With transition-state theory on HSE06-D3(BJ)//r2SCAN+rVV10 with a ωB97M-V cluster correction, we obtain for the reaction O-ZnCl* + H2O → O-Zn(OH)* + HCl (co-reactant's ligand exchange; following O-H* + ZnCl2 → O-ZnCl* + HCl; the grafted Zn is bonded to one O and one OH of the surface) on (101) face of α-cristobalite (SiO2) bearing 4.9 single silanols (≡Si–OH) per square nanometre (1.63 nm² cell) (remark: r2SCAN+rVV10 missed its lab check on barriers; the products lie above the transition state) a log10 of the rate of crossing the barrier in s⁻¹ (from the gas at 1 Torr, per free site, 200 °C) of -4.4, a log10 of the rate of crossing the barrier in s⁻¹ (from the gas at 1 Torr, per free site, 300 °C) of -3.4, a log10 of the rate of crossing the barrier in s⁻¹ (from the gas at 1 Torr, per free site, 400 °C) of -2.6, a log10 of the rate constant of crossing the barrier in s⁻¹ (from the adsorbed state, 100 °C) of -8.3, a log10 of the rate constant of crossing the barrier in s⁻¹ (from the adsorbed state, 200 °C) of -4.0 and a log10 of the rate constant of crossing the barrier in s⁻¹ (from the adsorbed state, 300 °C) of -1.2.